First-principles data

At the TM level, Ca2CoNiO2 (I-42m, tetragonal) (remark: doubtful: it includes the strain energy of another functional's geometry) shows an energy relative to the composition-weighted average of CaNiO and CaCoO in their P42/mmc forms of 24.18 meV per atom.